Calculated properties

monoclinic intermetallic Pd2CuAu2 (space group C2/m) / r²SCAN / shortest Cu–Au distance: 2.69 Å / shortest Pd–Cu distance: 2.69 Å
monoclinic C10H9BrClNO2 (space group P21) / r²SCAN+rVV10 / C44: 7.2 GPa / C55: 11.6 GPa / C66: 6.8 GPa / C15: 1.3 GPa / C25: 2.0 GPa / C35: -6.6 GPa
Pb3Si2O7 (space group R-3c) / HSE06 / calculated minimum direct energy gap: 3.71 eV / calculated fundamental gap including spin–orbit effects: 3.66 eV / calculated minimum direct band gap with spin-orbit coupling: 3.66 eV
tetragonal Cs2CaYbP2 (cesium calcium ytterbium phosphide) (space group P-4m2) / r²SCAN+rVV10 / spectral reflectance R(λ) at 450 nm: 27 % / spectral reflectance R(λ) at 550 nm: 22 % / spectral reflectance R(λ) at 633 nm: 18 % / spectral reflectance R(λ) at 650 nm: 18 %
La4CoMn3O12 (space group P-1) / r²SCAN+U / net magnetization: 0.68 T
monoclinic SbP2O7 (space group P21/c) / HSE06 / calculated minimum direct energy gap: 4.26 eV / calculated fundamental gap including spin–orbit effects: 4.22 eV / calculated minimum direct band gap with spin-orbit coupling: 4.26 eV
C7H8Cl2O4 (space group C2) / HSE06 / calculated band-gap energy: 5.3 eV
hexagonal intermetallic Nb2PtZn3 (space group P63/mmc) / r²SCAN / magnitude of the Zn quadrupole coupling constant: 8.95 MHz / highest nuclear quadrupole resonance frequency of zinc: 2.50 MHz
monoclinic SrAg2GeSe2S2 (space group C2) / r²SCAN / pressure coefficient of the band gap dE_g/dP: -32.9 meV/GPa / calculated change in band gap per unit volumetric strain: 1.33 eV / calculated derivative of the smallest direct gap with respect to ln V: 2.12 eV / bulk modulus B: 40.5 GPa
hexagonal Ho5Sb3 (holmium antimonide) (space group P63/mcm) / r²SCAN+rVV10 / shortest Ho–Sb distance: 3.02 Å / Ho–Ho nearest-neighbor distance: 3.10 Å
Zr6PdBi2 (space group P-62m) / r²SCAN / σ_abs/V for a small spherical nanoparticle in water at λ = 400–700 nm: 16 μm²/μm³ / σ_abs/V for a small spherical nanoparticle in water at λ = 700–1350 nm: 4.4 μm²/μm³
hexagonal MoI3 (molybdenum iodide) (space group P63/mcm) / r²SCAN+U+rVV10 / magnitude of the I quadrupole coupling constant: 721 MHz / highest nuclear quadrupole resonance frequency of iodine: 213 MHz